First-principles data

DFT-r2SCAN gives the scandium boride Sc2B3 (Cmcm) a density of 3.56 g/cm³, an atomisation energy per atom of 6.09 eV per atom and an electronic DOS g(EF) of 0.295 per eV per atom.
Boltzmann equation in r2SCAN+rVV10, with Mg's mass set to 79 predicts that zinc-blende MgSe (temperature: 300, mass of: Mg, mass: 79.0) has a directionally averaged κL at 300 K from the r2SCAN phonon BTE with one element's mass altered of 16.01 W/m·K, a phonon thermal conductivity κph in the highest-κ direction at 300 K, from the Boltzmann equation with r2SCAN and a modified mass for one element of 16.01 W/m·K, a lattice thermal conductivity along the least conductive direction at 300 K (BTE, r2SCAN, one element's atomic mass modified) of 16.01 W/m·K, a κ_lat anisotropy ratio (max/min) at 300 K from the r2SCAN phonon BTE with mass substitution on a single element of 1.00, an isotopically pure average lattice thermal conductivity at 300 K (r2SCAN, BTE, one element's mass changed) of 17.05 W/m·K and a mean fractional linewidth ⟨Γ/ω⟩ at T = 300 K from the phonon BTE (r2SCAN, one element assigned a different mass) of 0.97 %.